Simulation summary

r²SCAN+rVV10 run on TlB4N4 in P2/m finished: width of the clear window above the lowest plasmon = 0.91 eV, width of the hyperbolic range of photon energy = 1.99 eV, chroma C* = 57, lightness L* = 76, redness a* = -4, yellowness b* = 57
r²SCAN+rVV10 run on GaSe2 in P2_1/c, #14 finished: magnetic moment = 0.00 μB/atom